r2SCAN with HSE06 band edges gives Zn_i in Zn2SiO4-III (Pnma, no. 62) (at the defect's most favorable μ limit) (remark: further charges may be stable) an E_f(q = +2, EF = E_VBM) of -5.32 eV.